| formula | case | functional | remark | log10 of the defect's diffusivity in cm²/s (charge +2, at 100 °C) | log10 of the defect's diffusivity in cm²/s (charge +2, at 200 °C) | log10 of the defect's diffusivity in cm²/s (charge +2, at 300 °C) | log10 of the defect's diffusivity in cm²/s (charge +2, at 400 °C) |
|---|---|---|---|---|---|---|---|
| O-site vacancy in a low-density amorphous InGaZnO4 model (5.53 g/cm³) | independent structural model 5 with 168 atoms | DD-PBE0 + transition-state theory with r2SCAN prefactors | a learned potential made the glass; not checked against measurements; corrected for the glass's own relaxation | -21.6 | -17.3 | -14.6 | -12.6 |